Computed values

Q: What does r2SCAN give for monoclinic YAsO4 (space group P2_1/c, no. 14)?
A: The mean Bader charge (Y) is 2.35 e, the mean Bader charge (As) is 2.83 e and the mean Bader charge (O) is -1.29 e.

Task: estimate the r2SCAN result for tetragonal Y4Co3In16 (space group P4/mmm, no. 123).
Answer: mean Bader charge (Y) 1.50 e, mean Bader charge (Co) -0.48 e and mean Bader charge (In) -0.28 e

Task: estimate the r2SCAN result for ScPdSn4 (space group I4/mcm).
Answer: mean Bader charge (Sc) 1.45 e, mean Bader charge (Pd) -0.76 e and mean Bader charge (Sn) -0.17 e

Task: estimate the r2SCAN result for cubic VWMo2 (space group Fm-3m, no. 225).
Answer: mean Bader charge (V) 0.81 e, mean Bader charge (W) -0.35 e and mean Bader charge (Mo) -0.23 e